DFT results

zinc-blende ZnSe in F-43m, Cu on Zn's site, charge -1, atom: Se with 1 Cu at 2.41 Å and 3 Zn at 2.42 Å, 2.4 Å from the defect
functional: HSE06 ΔSCF on r²SCAN geometries
remark: such values missed their lab check, which had only other elements
change in selenium 3d binding energy from its perfect-crystal value: -0.65 eV